Calculated properties

- a-InGaZnO4 obtained at a quenching rate of 3 K ps⁻¹, O atom (neighbours Ga at 1.83 Å (which has 5 O), Zn at 2.03 Å (4 O), In at 2.14 Å (6 O), In at 2.25 Å (5 O); 3.19 Å from the defect) at an O vacancy (charge 0; the missing O was bonded to 2 In and 1 Ga; nearest metals Ga at 1.6 Å, In at 1.8 Å, In at 2.4 Å, Ga at 3.3 Å and Zn at 3.4 Å): r2SCAN (remark: not checked against measurements; a learned potential made the glass; with the core hole its sign may differ) initial-state oxygen 1s core-electron binding energy minus its mean value in the film without defects 0.04 eV, initial-state O 1s core-level shift (CLS) from the same atom's binding energy in the pristine structure -0.32 eV